Calculated properties

| formula | symmetry | case | functional | remark | ⁹¹Zr anisotropic hyperfine coupling constant b (A∥ = a + 2b) [MHz] |
|---|---|---|---|---|---|
| baddeleyite (ZrO2) | - | Hf–Cl complex (Hf_Zr–Cl_O), charge 0, spin 1/2, on the O site with 3 Zr at a mean 2.09 Å, about C1 symmetry, nucleus: Zr with 6 O at 2.10 to 2.27 Å and 1 Cl at 2.44 Å, with the most spin | HSE | hardly checked against measurements for such a metal; the orbital term is left out, and may be large; the isotropic part lacks core polarization | -10.6 |
| ordered Hf0.5Zr0.5O2 | Pc | vacancy–W complex (v_Zr–W_Hf), polar orthorhombic phase, Hf and Zr in alternate (001) planes, charge -1, spin 1/2, about C1 symmetry, nucleus: Zr with 7 O at 2.00 to 2.29 Å, 2.13 Å from the atom with the most spin | HSE | this charge is never the stable one; the isotropic part lacks core polarization | -1.22 |